Task: estimate the r2SCAN+U result for Tl2Ti2O7 in Fd-3m.
Answer: bulk modulus B 181 GPa

Task: estimate the r2SCAN+rVV10 result for Be4PoSe3 in Pmn21.
Answer: bulk modulus B 71 GPa

Task: estimate the DFT (r2SCAN) result for MgSi₂B₁₂ in Cm, monoclinic.
Answer: bulk modulus B 165 GPa

Q: What does DFT-LDA give for TiPt5Si in P4/mmm?
A: The bulk modulus B is 266 GPa.